Within harmonic transition-state theory on RPBE//rev-vdW-DF2, the reaction cyclo[CH2CH2CH2CH2CH2]* → cyclo[CH2CH2CH2CH2CH]* + H* on Si-terminated TaSi2(10-12) (remark: the barrier may be too low, as DFT didn't follow the whole path) is found to have a log10 k_b (s⁻¹ per site, unit coverages) at 300 °C of 1.7 and a log10 of the probability of reaction per surface impingement from the gas at 300 °C of -18.4. Within harmonic transition-state theory on rev-vdW-DF2, the reaction MoO(CH2CHCHCH2)* → MoO* + CH2CHCHCH2* on Mo(110) (remark: this method missed its lab check on barriers) is found to have a log10 k_b (s⁻¹ per site, unit coverages) at 300 °C of 8.4. Within harmonic transition-state theory on r²SCAN+rVV10//rev-vdW-DF2, the surface reaction H2(ad) → 2 H(ad) on Ru(0001) with coadsorbed C2H5 (5.9 nm⁻²) (1.02 nm² cell) (remark: the same calculation in rev-vdW-DF2 missed its lab check on clean surfaces' barriers; getting through the layer probably has a higher barrier; no saddle, as the path falls straight to the products) is found to have a log10 k_b (s⁻¹ per site, unit coverages) at 300 °C of 4.3 and a log10 of the probability of reaction per impinging gas molecule at 300 °C, provided the layer does not block it of 0.0. the reaction Al(CH3)2(Cp)* → Al(CH3)2* + (Cp)* on Al/Co-terminated CoAl(110) was studied in harmonic transition-state theory on RPBE//rev-vdW-DF2 (remark: a lower path, on which other bonds change too, may exist; further bonds break past the saddle), where its log10 k_b (s⁻¹ per site, unit coverages) at 300 °C equals 0.6 and its log10 of the probability of reaction per surface impingement from the gas at 300 °C equals -10.3. the reaction TiBr4* + H* → TiBr3* + HBr* on Al-terminated γ-TiAl(110) was studied in harmonic transition-state theory on r²SCAN+rVV10//rev-vdW-DF2 (remark: the same calculation in rev-vdW-DF2 missed its lab check on barriers; the energy of spin polarization is rev-vdW-DF2's; only an estimate, as no saddle converged; the slab's lower magnetic state isn't used), where its log10 k_b (s⁻¹ per site, unit coverages) at 300 °C equals 12.3. the reaction RhF6* + Si* → RhF5* + SiF* on Si-terminated MnP-type RhSi(011) (axes b < a < c) was studied in harmonic transition-state theory on r²SCAN+rVV10//rev-vdW-DF2 (remark: the same calculation in rev-vdW-DF2 missed its lab check on barriers; the path may rise further; only an estimate, as no saddle converged), where its log10 k_b (s⁻¹ per site, unit coverages) at 300 °C equals -10.2. the reaction SiCl3N(C(CH3)(NCH(CH3)2))(CH(CH3)2)* → SiCl2N(C(CH3)(NCH(CH3)2))(CH(CH3)2)* + Cl* on Si-terminated NiSi2(111) was studied in harmonic transition-state theory on optB88-vdW//rev-vdW-DF2 (remark: the same calculation in rev-vdW-DF2 missed its lab check on barriers; the saddle is mainly another motion than the bond's breaking), where its log10 k_b (s⁻¹ per site, unit coverages) at 300 °C equals -4.0 and its log10 of the probability of reaction per surface impingement from the gas at 300 °C equals -8.1. the surface reaction Mo(NH2)I(ads) → Mo(HI)(NH)(ads) on Mo/N-terminated β-Mo2N(001) was studied in harmonic transition-state theory on optB88-vdW//rev-vdW-DF2 (remark: the same calculation in rev-vdW-DF2 missed its lab check on barriers; a lower path, on which other bonds change too, may exist; the barrier may be too low, as DFT didn't follow the whole path), where its log10(k_rev/s⁻¹) at 300 °C equals 5.2.